ordered Cs2CaCl2I0.5Br1.5 (No. 38), uniaxial strain ε = -1% along [010]; HSE06; maximum first-shell Cl–neighbour separation r_max: 2.725 Å; average transverse strain: 0.269 %
C6H2Ga2Cl2O4 (No. 2), uniaxial strain ε = -0.8% along [100]; HSE06+D3; maximum first-shell Cl–neighbour separation r_max: 2.122 Å; average transverse strain: 0.460 %
AlYCl6 (No. 5), -1% (001) biaxial strain; HSE06+D3; maximum first-shell Cl–neighbour separation r_max: 2.631 Å; out-of-plane strain normal to (001): 0.393 %
PtSCl2 (No. 2), +1.2% (100) biaxial strain; r²SCAN+rVV10; maximum first-shell Cl–neighbour separation r_max: 2.389 Å; out-of-plane strain normal to (100): -1.414 %